First-principles data

tetragonal Ca₂SnSb₄ [P-4m2] | r2SCAN+rVV10 | V/N: 29.9 Å³ per atom
triclinic PbRuF₇ [P-1] | r2SCAN+rVV10 | valence-band separation Ev1 − Ev2 within the VBM spin channel: 0.00 eV
orthorhombic Ba₃InAlSn₂ [Imm2] | r²SCAN | shortest In–Al bond length: 2.65 angstrom | shortest Al–Sn bond length: 2.78 angstrom | shortest In–Sn bond length: 2.89 angstrom | shortest Ba–Al bond length: 3.61 angstrom | shortest Ba–Sn bond length: 3.64 angstrom | shortest Ba–In bond length: 3.69 angstrom
tetragonal CrFeRu₂ [P4/mmm] | r²SCAN | mean Bader basin volume V_Bader of Cr: 9.9 Å^3 | mean Bader basin volume V_Bader of Fe: 10.9 Å^3 | mean Bader basin volume V_Bader of Ru: 15.7 Å^3
CsCl-type ScZn | r²SCAN | mean Bader basin volume V_Bader of Sc: 12.3 Å^3 | mean Bader basin volume V_Bader of Zn: 24.6 Å^3
orthorhombic Cu₂CdGeTe₂S₂ [Fmm2] | r²SCAN | CBM effective mass: 0.20 m_0
monoclinic Gd(SO₄)Cl [P2₁/c] | r²SCAN | 3p-projected electron count per Cl site in the occupied bands: 5.5 | VBM-referenced center of mass of the occupied Cl 3p partial DOS: -1.52 eV | 2p-projected electron count per O site in the occupied bands: 4.8 | VBM-referenced center of mass of the occupied O 2p partial DOS: -3.69 eV
Li3B7O12 [P-1] | r²SCAN | elastic stiffness constant C45: -2.4 GPa | elastic stiffness constant C46: -5.3 GPa | elastic stiffness constant C56: -11.9 GPa
C9H11NOS [P-1] | r2SCAN+rVV10 | N quadrupolar coupling magnitude: 3.78 MHz | highest N NQR frequency: 3.25 MHz | zz component of the S electric-field-gradient tensor in its principal axis system: 22.6 ×10²¹ V/m² | asymmetry parameter of the electric field gradient at S: 0.92 | S quadrupolar coupling magnitude: 37.9 MHz | highest S NQR frequency: 21.5 MHz
tetragonal Zr₂FeAg [P4/mmm] | r²SCAN | formation energy from the elements: -0.05 eV per atom
orthorhombic CaHfO₃ | r²SCAN | me* along b: 0.71 m_0 | electron effective mass along [100]: 1.0 m_0 | effective electron mass in the c direction: 1.3 m_0
orthorhombic Y₃Os [Pnma] | r²SCAN | shortest Y–Os bond length: 2.73 angstrom
tetragonal SrLa₂InO [P4/mmm] | r2SCAN+rVV10 (remark: metallic, and in good metals electrons carry most of the heat) | ratio of bulk to shear moduli (K/G): 1.55 | longitudinal acoustic velocity: 4.33 km/s | vt: 2.55 km/s | average sound velocity: 2.83 km/s | Debye temperature (ΘD): 283 K | minimum lattice thermal conductivity: 0.59 W/(m·K)
monoclinic Ba₆PdAs₂N [P2₁/c] | r2SCAN+rVV10 | 4p-projected electron count per As site in the occupied bands: 4.8 | occupied As 4p band center relative to the Fermi level: -2.08 eV | 2p-projected electron count per N site in the occupied bands: 4.7 | occupied N 2p band center relative to the Fermi level: -1.96 eV
orthorhombic CoNi₅ [Cmmm] | r²SCAN | formation energy from the elements: 0.00 eV per atom
monoclinic Co₂VO₃(PO₄) [Cm] | r2SCAN+U shifted to the HSE06 gap | energy at which direct absorption first reaches 1 per micrometre: 3.24 eV | calculated absorption onset energy minus bandgap: 0.14 eV | energy at which direct absorption first reaches 10 per micrometre: 3.42 eV | absorption coefficient at 589 nm from direct transitions: 0.00 per μm | ideal PCE at 0.5 μm absorber thickness (direct transitions only): 2.4 %